{"formula": "CoPtPdNi5", "sg": "P4/mmm, #123", "case": "-1% [110] uniaxial strain", "xc": "GGA-PBEsol", "lattice parameter a [Å]": 3.649, "lattice parameter c [Å]": 6.955, "ρ_calc [g/cc]": 11.72, "average distance from each atom to its closest neighbor [Å]": 2.464, "shortest Ni–neighbor distance in the first coordination shell [Å]": 2.430, "maximum first-shell Ni–neighbour separation r_max [Å]": 2.615}
{"formula": "UGa", "sg": "Cmmm, #65", "case": "input structure: Cmmm, No. 65", "xc": "GGA-PBEsol", "remark": "doubtful", "lattice parameter a [Å]": 5.346, "lattice parameter b [Å]": 10.66, "lattice parameter c [Å]": 5.352, "ρ_calc [g/cc]": 13.41, "average distance from each atom to its closest neighbor [Å]": 2.605, "shortest interatomic distance involving Ga [Å]": 2.644}